Simulation summary

- Si (Fd-3m), ordered substitutional alloy with Be occupying 1/16 of the Si sites, neutral Si<sub>15</sub>Be supercell, space group F-43m, uniaxial tension along [111], all other stress components relaxed: DFT-r2SCAN separation of the neighboring silicon atoms pulled apart most under tensile loading to 12.5% strain 2.556 angstrom, separation of the neighboring silicon atoms pulled apart most under tensile loading to 15% strain 2.620 angstrom, separation of the neighboring silicon atoms pulled apart most under tensile loading to 17.5% strain 2.693 angstrom, separation of the neighboring silicon atoms pulled apart most under tensile loading to 20% strain 2.781 angstrom, separation of the neighboring silicon atoms pulled apart most under tensile loading to 22.5% strain 2.870 angstrom, separation of the neighboring silicon atoms pulled apart most under tensile loading to 25% strain 2.989 angstrom
- titanium silicide (TiSi<sub>2</sub>) (Fddd), C54 phase, b < a < c, uniaxial tension along [011], all other stress components relaxed: DFT-r2SCAN separation of the neighboring silicon atoms pulled apart most under tensile loading to 0% strain 2.519 angstrom, separation of the neighboring silicon atoms pulled apart most under tensile loading to 1% strain 2.537 angstrom, separation of the neighboring silicon atoms pulled apart most under tensile loading to 2.5% strain 2.565 angstrom, separation of the neighboring silicon atoms pulled apart most under tensile loading to 5% strain 2.616 angstrom, separation of the neighboring silicon atoms pulled apart most under tensile loading to 7.5% strain 2.670 angstrom, separation of the neighboring silicon atoms pulled apart most under tensile loading to 10% strain 2.727 angstrom
- cobalt silicide (CoSi<sub>2</sub>) (Fm-3m), C1 (fluorite) structure, pulled along [100] with a hydrostatic tensile preload held at 2 GPa, other stresses relaxed, stress and strain net of the preload: DFT-r2SCAN (remark: run without spin, though a magnetic state lies lower at the highest stress; past the first instability in r2SCAN) separation of the neighboring silicon atoms pulled apart most under tensile loading to 15% strain 3.065 angstrom, separation of the neighboring silicon atoms pulled apart most under tensile loading to 17.5% strain 3.132 angstrom, separation of the neighboring silicon atoms pulled apart most under tensile loading to 20% strain 3.199 angstrom, separation of the neighboring silicon atoms pulled apart most under tensile loading to 22.5% strain 3.265 angstrom, separation of the neighboring silicon atoms pulled apart most under tensile loading to 25% strain 3.332 angstrom, separation of the neighboring silicon atoms pulled apart most under tensile loading to 27.5% strain 3.399 angstrom
- molybdenum silicide (MoSi<sub>2</sub>) (I4/mmm), C11b-type structure, compressive loading in the [110] direction, uniaxial stress state: DFT-r2SCAN Si–Si bond length (most elongated bond, 0% compressive strain) 2.575 angstrom, Si–Si bond length (most elongated bond, 0.8% compressive strain) 2.579 angstrom, Si–Si bond length (most elongated bond, 2% compressive strain) 2.587 angstrom, Si–Si bond length (most elongated bond, 4% compressive strain) 2.602 angstrom, Si–Si bond length (most elongated bond, 6% compressive strain) 2.620 angstrom, Si–Si bond length (most elongated bond, 8% compressive strain) 2.644 angstrom
- tungsten silicide (WSi<sub>2</sub>) (I4/mmm), C11b phase, strained along the (110) normal, no lateral cell relaxation: DFT-r2SCAN separation of the neighboring silicon atoms pulled apart most under tensile loading to 0% strain 2.628 angstrom, separation of the neighboring silicon atoms pulled apart most under tensile loading to 1.2% strain 2.653 angstrom, separation of the neighboring silicon atoms pulled apart most under tensile loading to 3% strain 2.691 angstrom, separation of the neighboring silicon atoms pulled apart most under tensile loading to 6% strain 2.751 angstrom, separation of the neighboring silicon atoms pulled apart most under tensile loading to 9% strain 2.813 angstrom